Computed values

crystal  space group  case  method  remark  vacuum work function [eV]
PtNb$_4$  C2/m  (100)-oriented surface, 6.6 Å film  SOGGA  -  3.6
Ca3Pt2In3  P-62m  (10-10) surface, 19.1 Å film  HSEsol  -  2.9
Pd8SbSe2  C2/m  (110) surface, 7.7 Å film  HSE06  -  4.8
SnPd$_7$Ge$_2$  I4/mmm  (100)-oriented surface, 6.0 Å film  HISS  -  4.6
GaCo$_2$Ge$_2$  P$\bar{3}$m1  (0001)-oriented surface, 14.1 Å film  HSE06  -  4.9
SnAgNi$_2$  Ama2  (010)-oriented surface, 9.6 Å film  WC  -  4.4
Pd5Ag3  Fmmm  (110) surface, 9.1 Å film  HSE06  -  5.0
Sn$_2$TaSe$_6$  -  neutral Se-on-Sn antisite defect in a sheet, 27-atom cell  r2SCAN  -  5.2
Zn$_2$Cu$_3$Mg  -  (10$\bar{1}$0) thin film, about 11 Å thick  SG4  -  4.2
AuBaGe  -  (11$\bar{2}$0) thin film, about 9 Å thick (on the ordered crystal's own axes), with La for the outermost Ba  r2SCAN  -  3.7
delafossite AlAgO$_2$  R$\bar{3}$m  (10$\bar{1}$0)-oriented surface, 6.7 Å film  AM05  -  5.2
FeMnTi$_2$  Fm$\bar{3}$m  (110)-oriented surface, 8.3 Å film  PBEsol  -  4.7
RuMnSe$_2$  P$\bar{4}$m2  2D form, 1 layer  HSE06+D3(BJ)  doubtful: this k-mesh is coarse for a metal  4.7